With the study of doping limits (r2SCAN, against HSE06's band edges), we obtain for delafossite AuAlO2 in R-3m, No. 166 an E_pin(p-type) − E_VBM of -2.09 eV and an n-type pinning energy below the CBM of 1.20 eV.
Calculations on ZnBeTe2 in I-42d with the study of doping limits (r2SCAN, against HSE06's band edges) yield an E_pin(p-type) − E_VBM of -0.71 eV and an n-type pinning energy below the CBM of 0.92 eV.
Calculations on In2GaAs3 in P3m1 with the study of doping limits (r2SCAN+rVV10, against HSE06's band edges) yield an E_pin(p-type) − E_VBM of -0.69 eV and an n-type pinning energy below the CBM of -1.00 eV.
Calculations on Al3SbTe3 in Pmn21 with the study of doping limits (r2SCAN+rVV10, against HSE06's band edges) yield an E_pin(p-type) − E_VBM of 0.79 eV, an n-type pinning energy below the CBM of 0.17 eV and a lower of the n-type and p-type doping limits of 0.17 eV.